Formula & Space group & System & Theory & Remark & Result \\
\hline
intermetallic TiPtCu$_{4}$ & F$\bar{4}$3m & - & MS-B86bl & doubtful: it includes the strain energy of another functional's geometry & formation energy -0.31 eV/atom \\
orthorhombic ruthenium diboride & - & silicon at the ruthenium position ($\mathrm{Si_{Ru}}$), 25% Si & rSCAN & - & density of states within about 0.4 eV of the Fermi level 0.318 states/eV per atom \\
SnGe$_{4}$SiN$_{8}$ & I$\bar{4}$ & neutral silicon-on-germanium antisite ($\mathrm{Si_{Ge}}$), 28-atom cell & r²SCAN+D3(BJ)-ATM & - & calculated widest gap near the Fermi level 2.291 eV; calculated gap between filled and empty levels 2.291 eV \\
W$_{3}$SiGe$_{5}$ & C2 & - & DFT-r2SCAN & - & mean distance from Si to its 10 nearest neighbours 2.694 Å; mean distance from Ge to its 10 nearest neighbours 2.710 Å \\